| Crystal | Space group | Functional | Remark | Highest-frequency Γ mode without LO–TO splitting [cm-1] |
|---|---|---|---|---|
| As1 Ca1 P2 | No. 2 | DFT-PBEsol | doubtful: it relaxed to a cell whose proportions differ from the given one's by over 8%; without LO-TO splitting | 444 |
| Ba2 Ga1 O6 V1 | No. 225 | DFT-PBEsol | without LO-TO splitting | 723 |